reaction Ru(PhEt)* → Ru* + PhEt* on Ru(10-15), PhEt: ethylbenzene by optB88-vdW//rev-vdW-DF2 (remark: this method puts whole depositions too far uphill) => reaction energy at infinite separation of the adsorbed species 0.21 eV